Ti_Ga defect near the interface between amorphous Al2O3 and the amorphous InGaZnO4 beneath it, 0.5 Å into the amorphous InGaZnO4 from interface 2, at a site bonded to 5 O by TASK (remark: one site in one model; shallow levels aren't counted) => charge state stable throughout the band gap of amorphous InGaZnO4 1 e